DFT results

| compound | case | theory | remark | result |
|---|---|---|---|---|
| fivefold-coordinated site on the α-AlF3 (01-12) surface | ligand transfer F* + AlCl(CH3)2 → Cl* + AlF(CH3)2, which hands Cl to a top Al atom (originally bonded to 5 F), 1.92 nm² cell | HSE06-D3(BJ)//r2SCAN+rVV10 | not checked against measurements; the ligand ends on another atom | energy of reaction between the separated reactants and the separated products 0.10 eV |
| hydroxylated rutile SnO2(110) (4.7 terminal OH nm⁻², 4.7 bridging OH nm⁻²) | reaction O-Sn(NMe2)3* + O → O-Sn(NMe2)2(NMeCH2)* + OH (hydrogen abstraction by a radical; following O-H* + Sn(NMe2)4 → O-Sn(NMe2)3* + HNMe2; the grafted Sn is bonded to one O and one OH of the surface), 1.29 nm² cell | rev-vdW-DF2//r2SCAN+rVV10 | not checked against measurements; sensitive to the slab's thickness; the starting surface has a lower form | E(separated products) − E(separated reactants) -2.74 eV |
| Si(100)-(2×1), with one OH and one H on each dimer, and every OH on the same side of the row | reaction O-H* + O-SiH(NMe2)2* → (O)2SiH(NMe2)* + HNMe2 (later ligand exchange; following O-H* + SiH(NMe2)3 → O-SiH(NMe2)2* + HNMe2; the grafted Si is bonded to one O of the surface), 1.18 nm² cell | RPBE//r2SCAN+rVV10 | not checked against measurements; may be largely strain | E(separated products) − E(initial state) -0.34 eV; ΔE_rxn to the adsorbed products, prior to product desorption -0.04 eV; ΔE for desorption of the volatile product -0.30 eV |
| reaction Hf(CH3O)(MeCp)2(CH2)* → Hf(CH3O)(MeCp)2* + CH2* on Hf/N-terminated HfN(100) | - | r2SCAN+rVV10//rev-vdW-DF2 | this method puts whole depositions too far uphill | reaction energy at infinite separation of the adsorbed species 0.35 eV |
| CH3F* → CH3* + F* on the Al-terminated Ni2Al3(10-11) surface | - | RPBE//rev-vdW-DF2 | not checked against measurements | reaction energy at infinite separation of the adsorbed species -2.96 eV |
| the reaction SiCH3* → CH3* + Si* on Co/Si-terminated CoSi2(110) | - | rev-vdW-DF2 | not checked against measurements | reaction energy at infinite separation of the adsorbed species 0.65 eV |
| the reaction Si2H6* → 2 SiH3* on Co/Si-terminated CoSi(100) precovered with 8.5 Cl per nm² | 1.17 nm² cell | r2SCAN+rVV10//rev-vdW-DF2 | not checked against measurements; the surface itself rearranges; it may split as it lands; the slab's lower magnetic state isn't used | reaction energy at infinite separation of the adsorbed species 0.04 eV |
| the reaction CH3CH2OH* → CH3CHOH* + H* on Ir(111) precovered with 1.9 hfac per nm² | 1.61 nm² cell, hfac: hexafluoroacetylacetonate | RPBE//rev-vdW-DF2 | not checked against measurements | reaction energy at infinite separation of the adsorbed species 0.35 eV |
| the reaction CH3CH2OH* → CH3CHOH* + H* on Ru(0001) precovered with 1.3 dmpd per nm² | 1.59 nm² cell, dmpd: 2,4-dimethylpentadienyl | RPBE//rev-vdW-DF2 | not checked against measurements | reaction energy at infinite separation of the adsorbed species 0.16 eV |
| hydrogenated amorphous silicon carbide (SiC:H) with 42% H (modelled as Si40C44H60) | reaction Si-C + H2S → Si-SH + H-C of one molecule with one Si-C bond, at one 1.88 Å bond picked as typical, with the attacked Si bonded to 4 C, and the leaving C to 2 H and 2 Si at angles of 107°, 108° and 111° to the bond | r2SCAN on r2SCAN+rVV10 geometries | the same calculation in r2SCAN+rVV10 missed its lab check on reaction energies; the glass is a bond-switching model | net reaction energy E_rxn (reference: molecule in vacuum and empty glass matrix, negative values favorable) 2.01 eV |
| *MoF6 → *MoF5 + *F on Mo(110) predosed with boron to 23.2 atoms nm⁻² | 1.12 nm² cell | optB88-vdW//rev-vdW-DF2 | this method puts whole depositions too far uphill; a ligand has nearly left the adsorbed molecule | reaction energy at infinite separation of the adsorbed species -1.55 eV |
| Al(CH3CH(CH2)CH3)2Cl* → Al(CH3CH(CH2)CH3)2* + Cl* on the Al/Cu-terminated η2-CuAl(001) surface (axis setting b < c < a) | - | r2SCAN+rVV10//rev-vdW-DF2 | this method puts whole depositions too far uphill | reaction energy at infinite separation of the adsorbed species 0.23 eV |
| the reaction Al(C2H5)Br2* → AlBr2* + C2H5* on Al-terminated D023-ZrAl3(110) | - | r2SCAN+rVV10//rev-vdW-DF2 | this method puts whole depositions too far uphill | reaction energy at infinite separation of the adsorbed species 0.29 eV |
| bond-breaking step that turns adsorbed CH2CCHC into adsorbed CHCCHC plus hydrogen adatom on Al/Ru-terminated RuAl(110) | - | r2SCAN+rVV10//rev-vdW-DF2 | not checked against measurements; the slab's lower magnetic state isn't used | reaction energy at infinite separation of the adsorbed species -0.48 eV |
| reaction RhCp(CO)2* + O* → Rh(CO)2* + cyclo[CH(O)CHCHCHCH]* on Rh(100) | - | rev-vdW-DF2 | this method puts whole depositions too far uphill; an adsorbate's ring lies on the surface, and has nearly left its metal | reaction energy at infinite separation of the adsorbed species -0.02 eV |
| (0001) surface of rhenium carrying 3.8 O per nm² on the terrace | etch step *ReO2 + *O → ReO3(g) (the Re is an adatom, and takes O from the terrace), 1.05 nm² cell | r2SCAN+rVV10 | not checked against measurements; the open-shell product is less sure | ΔEr for forming the separated products 5.42 eV; desorption energy of the gaseous reaction product 4.68 eV; product desorption energy from the most stable adsorption geometry found 4.92 eV |
| hydroxylated (010) surface of β-Ga2O3 with terminal and bridging OH densities of 5.8 and 5.8 nm⁻², respectively | reaction O-Ga(NMe2)2* + H2O → O-Ga(NMe2)(OH)* + HNMe2 (co-reactant's ligand exchange; following O-H* + Ga(NMe2)3 → O-Ga(NMe2)2* + HNMe2; the grafted Ga is bonded to one O and one OH of the surface), 1.37 nm² cell | r2SCAN+rVV10 | not checked against measurements; other bonds change too | E(separated products) − E(separated reactants) -0.02 eV; energy cost of desorbing the gaseous product from the surface 0.87 eV |
| bare hexagonal La2O3(0001) | etch step *LaBr + *O + HBr(g) → *LaBr-Br + *O-H (HBr splitting its H-Br bond; once the site has reacted with 1 HBr), 1.20 nm² cell | rev-vdW-DF2//r2SCAN+rVV10 | not checked against measurements; other bonds change too | ΔE_rxn (separated reactants → product, best site found) -1.58 eV |
| bare Cu2O(111) | reaction InMe3 → InMe2* + Me* (dissociative adsorption), 1.24 nm² cell | RPBE//r2SCAN+rVV10 | not checked against measurements; the reference surface relaxed to a lower form; the surface rearranged as it relaxed | E(product) − E(separated reactants) -0.62 eV |
| slab of Ge(111) whose top-layer atoms are each capped with one H | etch step (*Ge)SiHCl2 → *GeH + SiCl2(g) (SiCl2 leaving), 1.25 nm² cell | HSE06-D3(BJ)//r2SCAN+rVV10 | r2SCAN+rVV10 missed its lab check on desorption | net energy change of the reaction ending in isolated products 2.29 eV |
| amorphous GeSe | reaction Ge-Se + CH3OH → Ge-OCH3 + H-Se of one molecule with one Ge-Se bond, lowest found in a search over such bonds | rev-vdW-DF2 on r2SCAN+rVV10 geometries | the same calculation in r2SCAN+rVV10 missed its lab check on reaction energies; a learned potential made the glass | net reaction energy E_rxn (reference: molecule in vacuum and empty glass matrix, negative values favorable) 0.46 eV |
| MgSiO3 (amorphous) | reaction Mg-O + HCl → Mg-Cl + H-O of one molecule with one Mg-O bond, at one 1.92 Å bond picked as typical, with the attacked Mg bonded to 6 O, and the leaving O to 1 Si and 2 Mg at angles of 127° and 128° to the bond | PBE0-D3(BJ) on r2SCAN+rVV10 geometries | the same calculation in r2SCAN+rVV10 missed its lab check on reaction energies; a learned potential made the glass; other bonds change too; the search is unsure in glasses with a metal; the molecule falls apart with no barrier; includes a lasting rearrangement of the glass | net reaction energy E_rxn (reference: molecule in vacuum and empty glass matrix, negative values favorable) -0.14 eV |
| SiCl3I* → SiCl2I* + Cl* on the Ni/Si-terminated NiSi(010) surface (lattice parameters b < a < c) | - | r2SCAN+rVV10//rev-vdW-DF2 | not checked against measurements | reaction energy at infinite separation of the adsorbed species -1.54 eV |
| FSG (SiOF) with 7 at.% F (modeled as Si36F8O68) | reaction Si-F + H2S → Si-SH + HF of one molecule with one Si-F bond, at one 1.58 Å bond picked as typical, with the attacked Si bonded to F at 1.58, O at 1.60, O at 1.60 and O at 1.62 Å, and the leaving F to 1 Si | rev-vdW-DF2 on r2SCAN+rVV10 geometries | the same calculation in r2SCAN+rVV10 missed its lab check on reaction energies; the glass is a bond-switching model | overall reaction energy from the separated molecule and glass to the reacted glass and gaseous by-product (negative if exothermic) 0.91 eV |
| reaction CH4* → CH3* + H* on Ni-terminated δ-Ni2Si(100) (axes b < a < c) precovered with 7.6 CH3 per nm² | 1.05 nm² cell | r2SCAN+rVV10//rev-vdW-DF2 | not checked against measurements; the layer rearranges into a higher form than its reference, and a lower one may exist; the search may have missed a lower arrangement of the layer | reaction energy at infinite separation of the adsorbed species 1.49 eV |
| clean (001)-oriented slab of monoclinic WO3 | etch step CH3Cl(g) → CH3 (on 1 O) + Cl (on 1 W) (CH3Cl breaking its C-Cl bond), 1.08 nm² cell | ωB97M-V//r2SCAN+rVV10 | not checked against measurements | energy of the product relative to the separated reactants -0.25 eV |
| reaction cyclo[CH2CH2CH2CHCHCH]* → chd* + H* on Si/Ti-terminated Ti5Si3(0001) | chd: 1,3-cyclohexadiene | RPBE//rev-vdW-DF2 | not checked against measurements; the program warned about an electronic state | reaction energy at infinite separation of the adsorbed species -0.76 eV |
| a-Si3N4 (NH2 areal density = 4.3 nm⁻², NH areal density = 4.3 nm⁻²) | etch step (*N)3Si(NH2) + HF(g) → (*N)2SiF(NH2) + *NH (HF breaking the Si-N back bond, with a neighbouring group of the surface as the proton's relay), at the Si that starts bonded to N at 1.72, N at 1.75, N at 1.77 and N at 1.77 Å, whose 1.77 Å bond breaks, 1.16 nm² cell | rev-vdW-DF2//r2SCAN+rVV10 | not checked against measurements; its edge-sharing tetrahedra may be unusually reactive; one patch of a glass that a learned potential made; one site of one small amorphous model; the surface is metastable, as it has a lower form | energy change on forming the product from the separated reactants -1.05 eV |
| reaction Ti(N(CH3)2)Cl2* → Ti(N(CH3)2)Cl* + Cl* on Si/Ti-terminated C54-TiSi2(131) (axes a < b < c) | - | rev-vdW-DF2 | this method puts whole depositions too far uphill | reaction energy at infinite separation of the adsorbed species 0.01 eV |
| 2D MoS2 monolayer with one top S in 16 removed | etch step SF4(g) → F (on 3 Mo) + SF3 (near the surface, with no covalent bond to it) (SF4 breaking its S-F bond), 1.40 nm² cell | rev-vdW-DF2//r2SCAN+rVV10 | not checked against measurements; the path was followed in a higher electronic state | energy change on forming the product from the separated reactants -0.73 eV |
| HCO_ad → CH_ad + O_ad on the (010) facet of ScSi terminated by both Sc and Si (axis lengths c < a < b) | - | optB88-vdW//rev-vdW-DF2 | not checked against measurements | reaction energy at infinite separation of the adsorbed species -0.99 eV |
| the reaction CH3NCH2* → CH3NCH* + H* on Al/Cu-terminated θ-CuAl2(101) | - | RPBE//rev-vdW-DF2 | not checked against measurements | reaction energy at infinite separation of the adsorbed species 0.23 eV |